According to r²SCAN, an O vacancy near the interface of amorphous La2O3 on amorphous SiO2 (3.1 Å into the amorphous La2O3 from interface 1) (remark: one site in one model; the glass itself may hold the carrier; the same calculation in HSE06 missed its lab check) has a transition level above valence band of amorphous La2O3 (+1/0) of 3.36 eV and a transition level above valence band of amorphous La2O3 (0/-1) of 3.62 eV.